DFT results

| Compound | Symmetry | Case | Method | Remark | Result |
|---|---|---|---|---|---|
| GaN (gallium mononitride) | - | nearest-neighbor V_{Ga}–H_{i} pair, spin-3/2 center with charge +1, near-Cs symmetry | DD-PBE0 on HSE06 geometries | a state with opposed spins is lower; the ground state is unsure | integrated spin density summed over all Ga sites -0.02 electrons; integrated spin density summed over all H sites 0.04 electrons; integrated spin density summed over all N sites 2.98 electrons |
| InGaZnO4 (indium gallium zinc oxide) | P2/m | nearest-neighbor Sn_{In}–V_{In} pair, row-wise Ga–Zn order, spin-1/2 centre of charge -1, on the In site with 6 In–O bonds averaging 2.19 Å and the In site with 6 In–O bonds averaging 2.19 Å, symmetry close to C1 | r2SCAN on HSE06 geometries | - | integrated spin density summed over all Ga sites 0.00 electrons; integrated spin density summed over all In sites -0.01 electrons; integrated spin density summed over all O sites 0.99 electrons; integrated spin density summed over all Sn sites 0.00 electrons; integrated spin density summed over all Zn sites 0.03 electrons |
| monoclinic gallium sesquioxide | - | point defect O_{i}, -1 charge state, S = 1/2, near-Ci symmetry | PBEsol on HSE06 geometries | this charge is never the stable one | integrated spin density summed over all Ga sites -0.02 electrons; integrated spin density summed over all O sites 1.02 electrons |
| quartz (silicon(IV) oxide) | P3_221 | nearest-neighbor Ga_{Si}–N_{O} pair, Q = 0, S = 1, ~C1 | r2SCAN on HSE06 geometries | - | integrated spin density summed over all Ga sites -0.01 electrons; integrated spin density summed over all N sites 1.78 electrons; integrated spin density summed over all O sites 0.22 electrons; integrated spin density summed over all Si sites 0.01 electrons |